First-principles data

formula	case	theory	remark	energy of the equally strained crystal that it was cut from relative to the bulk monoclinic (P21/c) phase without strain [meV per cation]
slab model of the antipolar orthorhombic Pbca Hf₀.₅Zr₀.₅O₂ (211) surface (free-standing, 5 cation layers)	Miller indices referred to a 10.0 × 5.2 × 5.1 Å cell, alternating Hf and Zr planes, under +1.5% biaxial strain, clean surfaces	r2SCAN on r2SCAN+rVV10 geometries	not checked against measurements	54.1